Simulation summary

At the GGA-PBEsol level, rutile VO2 (P4_2/mnm, no. 136) (uniaxial strain ∥ [110]: +0.75%) shows a density of electronic states g(E) within roughly 0.2 eV on either side of the Fermi level of 0.510 states/eV per atom, a near-EF spin polarization of 81.13 %, a largest local magnetic moment (spin contribution) of 0.803 Bohr magnetons, an elastic strain energy of 0.766 meV/atom and a longitudinal stress in uniaxial tension (+) or compression (−) of 3.446 GPa.
According to rev-vdW-DF2, ZrWS3Se (Pm, no. 6) has a density of electronic states g(E) within roughly 0.2 eV on either side of the Fermi level of 0.524 states/eV per atom.
According to GGA-PBEsol, Mn2Ga3 (P-3m1) (-3.6% biaxial strain in the (0001) plane) has a density of electronic states g(E) within roughly 0.2 eV on either side of the Fermi level of 0.616 states/eV per atom, a near-EF spin polarization of 24.21 %, a largest local magnetic moment (spin contribution) of 1.596 Bohr magnetons, an elastic strain energy of 41.33 meV/atom and an avg. in-plane stress (+ = tension) of -13.76 GPa.
According to optB86b-vdW, V8Pt (I4/mmm, no. 139) has a density of electronic states g(E) within roughly 0.2 eV on either side of the Fermi level of 1.033 states/eV per atom.